Simulation summary

Task: estimate the PET-OMat-S (machine-learned potential) result for a (10-11)-oriented surface of rhombohedral V6WO12 in No. 148 (11.2-Å-thick slab).
Answer: surface formation energy 1.11 J m⁻²

Q: What does SevenNet-0 (machine-learned potential) give for Au_{Cu} (site 3 of 4) in orthorhombic HfZrCu6 in No. 25 (1-in-24 replacement) (remark: doubtful: it relaxed to a cell whose proportions differ from the given one's by over 8%)?
A: The energy of substitution is -0.62 eV.

Task: estimate the MACE-MPA-0 (machine-learned potential) result for hexagonal Ni7Cu2 in No. 189.
Answer: formation enthalpy 0.07 eV per atom

Task: estimate the r²SCAN-L result for 1T-TiTe2 in No. 164.
Answer: average DOS within approximately ±0.4 eV of the Fermi level 0.524 states/eV per atom

Task: estimate the MACE-MPA-0+D3(BJ) (machine-learned potential) result for neutral V_{O} (site 4 of 4) in monoclinic MgZrTa2O8 in No. 3 (24-atom cell, chemical potentials of the pure elements).
Answer: formation energy 6.24 eV

Q: What does DFT-LDA give for neutral V_{Si} (site 4 of 6) in orthorhombic Ge3Si6C in No. 44 (50-atom cell, chemical potentials of the pure elements) (remark: doubtful: it includes the strain energy of another functional's geometry)?
A: The formation energy is 1.81 eV.

Q: What does HSE06 hybrid DFT give for a (110)-oriented surface of tetragonal ScZrRuCo in No. 99 (9.0-Å-thick slab) (remark: doubtful)?
A: The E_vac − E_F is 4.16 eV.

Task: estimate the HSE12s result for MnCu3N in Pm-3m.
Answer: maximum spin magnetic moment on a single atom 4.566 μB